{"compound": "amorphous SiO₂ surface at a coverage of 4.1 OH per nm²", "system": "surface Si atom (bonded to 3 O, and to F of the adsorbate; 3.6 Å below the adsorbate-free surface's top heavy atom) beside reacted WF6 (split into F5W (on O) and F (on Si)), at a coverage of 0.69/nm²", "method": "PBEsol ΔSCF on r²SCAN+rVV10 geometries", "remark": "its lab check passed, but had no case like this; one small patch, and a learned potential made the glass; the surface is metastable, as it has a lower form; other products may be lower", "Si 2p3/2 core-level binding energy (CLBE, from the surface's pre-adsorption vacuum level, aligned to one measured peak) [eV]": 108.93, "Si 2p3/2 chemical shift referenced to the substrate's own Si 2p3/2 line [eV]": 0.34}
{"compound": "Cl/Si(100)-(2×1) (1 ML, one Cl per dimer atom)", "system": "surface Si atom (bonded to 3 Si, and to O of the adsorbate; 2.0 Å below the adsorbate-free surface's top heavy atom) beside reacted MoO2Cl2 (turned into Cl3MoO2 (with Cl from the slab, on Si)), at a coverage of 0.85/nm²", "method": "PBEsol ΔSCF on r²SCAN+rVV10 geometries", "remark": "its lab check passed, but had no case like this; other products may be lower", "Si 2p3/2 core-level binding energy (CLBE, from the surface's pre-adsorption vacuum level, aligned to one measured peak) [eV]": 105.74, "Si 2p3/2 chemical shift referenced to the substrate's own Si 2p3/2 line [eV]": 0.73}
{"compound": "β-Si3N4(0001) with 6.0 F and 6.0 NH per nm²", "method": "PBEsol ΔSCF on r²SCAN+rVV10 geometries", "remark": "its lab check passed, but had no case like this", "Si 2p3/2 core-electron binding energy (CEBE) in the slab interior at ~4 Å depth, referred to vacuum and anchored to one measured line [eV]": 106.63, "N 1s core-electron binding energy (CEBE) in the slab interior at ~4 Å depth, referred to vacuum and anchored to one measured line [eV]": 402.81}
{"compound": "bare NiSi (010) substrate (Pnma axes, b < a, c)", "system": "surface Si atom (bonded to 4 Ni and Si, and to N of the adsorbate; 0.2 Å above the adsorbate-free surface's top heavy atom; one of 2 alike) beside reacted N2H4 (split into 2 × NH2 (on Si)), at a coverage of 0.89/nm²", "method": "r²SCAN ΔSCF on r²SCAN+rVV10 geometries", "remark": "its lab check passed, but had no case like this; the thin slab distorts; the surface is metastable, as it has a lower form; other products may be lower", "Fermi-referenced Si 2p3/2 XPS binding energy calibrated to a single measured peak [eV]": 99.58, "Si 2p3/2 chemical shift referenced to the substrate's own Si 2p3/2 line [eV]": 0.01, "initial-state contribution to the Si 2p3/2 core-level shift relative to the substrate peak [eV]": -0.24, "Si 2p3/2 final-state shift vs. the substrate line [eV]": 0.25}
{"compound": "bare CoSi2(111), ending in a Si-Co-Si trilayer", "system": "surface Si atom (bonded to 3 Co, and to O of the adsorbate; level with the adsorbate-free surface's top heavy atom) beside intact adsorbed NO, coverage 0.91 per nm²", "method": "r²SCAN ΔSCF on r²SCAN+rVV10 geometries", "remark": "its lab check passed, but had no case like this", "Fermi-referenced Si 2p3/2 XPS binding energy calibrated to a single measured peak [eV]": 99.48, "Si 2p3/2 chemical shift referenced to the substrate's own Si 2p3/2 line [eV]": 0.09, "initial-state contribution to the Si 2p3/2 core-level shift relative to the substrate peak [eV]": 0.16, "Si 2p3/2 final-state shift vs. the substrate line [eV]": -0.07}
{"compound": "clean (001) face of TiSi₂ in the C54 structure", "system": "surface Si atom (bonded to 2 Si and 3 Ti, and to C of the adsorbate; 0.3 Å above the adsorbate-free surface's top heavy atom) beside reacted GaEt3 (split into C4H10Ga (on Si and Ti) and C2H5 (on Si and Ti)), at a coverage of 0.64/nm²", "method": "RPBE ΔSCF on r²SCAN+rVV10 geometries", "remark": "its lab check passed, but had no case like this; the thin slab distorts; the surface is metastable, as it has a lower form; other products may be lower", "Fermi-referenced Si 2p3/2 XPS binding energy calibrated to a single measured peak [eV]": 99.39, "Si 2p3/2 chemical shift referenced to the substrate's own Si 2p3/2 line [eV]": 0.31}